First-principles data

[RS-DDH] O4Sn2Ti (No. 135), hafnium dopant on a tin site, 1 of 8 replaced: net spin magnetisation per cell = 2 Bohr magnetons, largest local spin magnetic moment μ_spin = 0.476 Bohr magnetons
[LDA] RuFeRhGa (F-43m), (110) surface, 8.4 Å film (remark: doubtful: it includes the strain energy of another functional's geometry): specific surface energy = 2.4 J m⁻²
[optB88-vdW] CuMo2Ru (No. 99): DOS near E_F (about ±0.2 eV) = 1.048 states/eV per atom, mean carrier speed at the Fermi energy = 2.584 10⁵ m/s
[MACE-MPA-0 (machine-learned potential)] Cu2Hf5Pt2Zr3 (No. 8): G_H = 51.23 GPa, modulus of elasticity (Hill average) = 136.9 GPa, highest zone-center phonon frequency of the computed cell = 193.6 1/cm, enthalpy of mixing ΔH_mix from the Cmmm end members Hf4PtCu and Zr4PtCu = 4.491 meV atom⁻¹, Poisson's ratio (Voigt–Reuss–Hill average) = 0.336, longitudinal sound velocity v_l (polycrystalline) = 4.159 km/s
[PBEsol] MgZrRhIn (F-43m), (110) surface, 11.6 Å film: specific surface energy = 1.6 J m⁻²
[HSE06] Ca3InO (No. 221), neutral oxygen vacancy, calculated in a cell of 35 atoms: DOS near E_F (about ±0.4 eV) = 0.496 states/eV per atom
[r2SCAN+D3(BJ)] MoNbS2Se2 (No. 187), neutral sulfur on the molybdenum site, calculated in a cell of 24 atoms (remark: doubtful: the cells may differ in a second way, such as a distortion that only some of them made, so their differences needn't come from the stated change): maximum host-atom displacement = 0.105 angstrom
[r2SCAN] alpha-copper(II) orthovanadate, cobalt dopant on a vanadium site, 1 of 4 replaced: DOS near E_F (about ±0.4 eV) = 0.188 states/eV per atom, largest local spin magnetic moment μ_spin = 2.904 Bohr magnetons